Calculated properties

Task: estimate the SOGGA result for orthorhombic HgPbSTe [Pmm2, orthorhombic].
Answer: ΔE$_{f}$ -0.1 eV/atom

Task: estimate the GGA-PBEsol result for cubic BiHgSrK [F$\bar{4}$3m, cubic] (remark: doubtful).
Answer: direction-averaged optical dielectric constant 22.66 and polarization-averaged long-wavelength refractive index 4.760

Q: What does r²SCAN give for orthorhombic In$_{2}$La$_{3}$ [Immm, orthorhombic]?
A: The unit-cell edge length a is 5.328 Å, the b lattice parameter is 7.440 Å, the lattice constant c is 8.125 Å, the volumetric mass density is 6.665 g cm⁻³, the mean nearest-neighbour distance is 3.135 Å and the minimum first-shell distance around In is 2.958 Å.

Q: What does r²SCAN give for Cu2MgSiS2Te2 [Fmm2]?
A: The atomic volume is 23 Å3/atom.